{"formula": "hexagonal Si", "sg": "P63/mmc, no. 194", "case": "hexagonal-diamond structure, in tension along [10-10], other stresses relaxed", "xc": "r²SCAN", "strain energy at 15% tensile strain [meV atom⁻¹]": 211.9, "strain energy at 17.5% tensile strain [meV atom⁻¹]": 273.5, "strain energy at 20% tensile strain [meV atom⁻¹]": 336.7, "strain energy at 22.5% tensile strain [meV atom⁻¹]": 399.7, "strain energy at 25% tensile strain [meV atom⁻¹]": 461.8, "strain energy at 27.5% tensile strain [meV atom⁻¹]": 522.2}
{"formula": "cubic RhAl intermetallic", "sg": "Pm-3m, no. 221", "case": "under [100] uniaxial tensile stress", "xc": "r²SCAN", "remark": "past the first instability in r2SCAN", "strain energy at 27.5% tensile strain [meV atom⁻¹]": 328.5, "strain energy at 30% tensile strain [meV atom⁻¹]": 380.5, "strain energy at 32.5% tensile strain [meV atom⁻¹]": 435.3, "strain energy at 35% tensile strain [meV atom⁻¹]": 493.1, "strain energy at 37.5% tensile strain [meV atom⁻¹]": 554.1, "strain energy at 40% tensile strain [meV atom⁻¹]": 617.9}
{"formula": "cubic cadmium selenide (CdSe)", "sg": "F-43m, no. 216", "case": "under [100] uniaxial tensile stress", "xc": "r²SCAN", "strain energy at 1% tensile strain [meV atom⁻¹]": 0.2, "strain energy at 2.5% tensile strain [meV atom⁻¹]": 1.4, "strain energy at 5% tensile strain [meV atom⁻¹]": 6.0, "strain energy at 7.5% tensile strain [meV atom⁻¹]": 14.0, "strain energy at 10% tensile strain [meV atom⁻¹]": 25.7, "strain energy at 12.5% tensile strain [meV atom⁻¹]": 41.5}
{"formula": "PtCoO2", "sg": "R-3m", "case": "delafossite structure, in shear on (0001) along [0-110], other stresses relaxed", "xc": "r²SCAN", "remark": "run without spin, though a magnetic state lies lower at the highest stress", "deformation energy (1.4% strain in shear) [meV atom⁻¹]": 0.5, "deformation energy (3.5% strain in shear) [meV atom⁻¹]": 3.3, "deformation energy (7% strain in shear) [meV atom⁻¹]": 13.4, "deformation energy (10.5% strain in shear) [meV atom⁻¹]": 30.6, "deformation energy (14% strain in shear) [meV atom⁻¹]": 55.3, "deformation energy (17.5% strain in shear) [meV atom⁻¹]": 88.0}
{"formula": "titanium nitride (TiN)", "sg": "Fm-3m, no. 225", "case": "ordered C-for-N substitution (1 per 8 N sites), neutral Ti8N7C cell of symmetry Fm-3m, in tension along [100], other stresses relaxed", "xc": "r²SCAN", "strain energy at 15% tensile strain [meV atom⁻¹]": 198.1, "strain energy at 17.5% tensile strain [meV atom⁻¹]": 242.9, "strain energy at 20% tensile strain [meV atom⁻¹]": 286.3}
{"formula": "orthorhombic rhodium silicide (Rh2Si)", "sg": "Pnma, no. 62", "case": "Co2Si-type cell with c > a > b, [001] shear loading on (010), otherwise stress-free", "xc": "r²SCAN", "deformation energy (17.5% strain in shear) [meV atom⁻¹]": 94.5, "deformation energy (21% strain in shear) [meV atom⁻¹]": 122.0, "deformation energy (24.5% strain in shear) [meV atom⁻¹]": 149.9, "deformation energy (28% strain in shear) [meV atom⁻¹]": 177.7, "deformation energy (31.5% strain in shear) [meV atom⁻¹]": 204.7}
{"formula": "SiO2", "sg": "P41212", "case": "α-cristobalite structure, in tension along [001], other stresses relaxed", "xc": "r²SCAN", "remark": "past the first instability in r2SCAN", "strain energy at 30% tensile strain [meV atom⁻¹]": 271.0, "strain energy at 32.5% tensile strain [meV atom⁻¹]": 334.0, "strain energy at 35% tensile strain [meV atom⁻¹]": 404.9, "strain energy at 37.5% tensile strain [meV atom⁻¹]": 482.8, "strain energy at 40% tensile strain [meV atom⁻¹]": 568.5, "strain energy at 42.5% tensile strain [meV atom⁻¹]": 661.7}
{"formula": "Al3Sc", "sg": "Pm-3m", "case": "L12 structure, in compression along [111], other stresses relaxed", "xc": "r²SCAN", "remark": "past the first instability in r2SCAN", "E_strain at 14% compressive strain [meV atom⁻¹]": 265.0, "E_strain at 16% compressive strain [meV atom⁻¹]": 354.0, "E_strain at 18% compressive strain [meV atom⁻¹]": 454.7, "E_strain at 19% compressive strain [meV atom⁻¹]": 509.1, "E_strain at 20% compressive strain [meV atom⁻¹]": 565.0, "E_strain at 22% compressive strain [meV atom⁻¹]": 671.3}
{"formula": "W", "sg": "Im-3m, no. 229", "case": "ordered Cr-for-W substitution (1 per 16 W sites), W15Cr (Pm-3m), neutral cell, [100] uniaxial tension with lateral and shear stresses relaxed", "xc": "r²SCAN", "remark": "run without spin, though a magnetic state lies lower at the highest stress", "strain energy at 15% tensile strain [meV atom⁻¹]": 304.4, "strain energy at 17.5% tensile strain [meV atom⁻¹]": 373.8, "strain energy at 20% tensile strain [meV atom⁻¹]": 438.6}
{"formula": "cubic zirconium nitride (ZrN)", "sg": "Fm-3m, no. 225", "case": "under [110] uniaxial tensile stress", "xc": "r²SCAN", "strain energy at 15% tensile strain [meV atom⁻¹]": 235.6, "strain energy at 17.5% tensile strain [meV atom⁻¹]": 304.7, "strain energy at 20% tensile strain [meV atom⁻¹]": 377.5}
{"formula": "Ru", "sg": "P63/mmc", "case": "ordered alloy with Sn on 1 of 16 Ru sites, neutral Ru15Sn cell of symmetry P-6m2, in tension along [0001], other stresses relaxed", "xc": "r²SCAN", "remark": "run without spin, though a magnetic state lies lower at the highest stress", "strain energy at 1% tensile strain [meV atom⁻¹]": 2.0, "strain energy at 2.5% tensile strain [meV atom⁻¹]": 12.2, "strain energy at 5% tensile strain [meV atom⁻¹]": 46.3, "strain energy at 7.5% tensile strain [meV atom⁻¹]": 97.6, "strain energy at 8.8% tensile strain [meV atom⁻¹]": 128.0, "strain energy at 10% tensile strain [meV atom⁻¹]": 160.2}